At the r2SCAN level, a dilute alloy of Co in Cu shows a stacking-fault energy of the pure metal of 51.1 mJ/m² and a volume added per dissolved atom of 0.419 Å³.
At the r2SCAN level, a dilute alloy of Ba in Cu shows a stacking-fault energy of the pure metal of 51.1 mJ/m² and a volume added per dissolved atom of 25.4 Å³.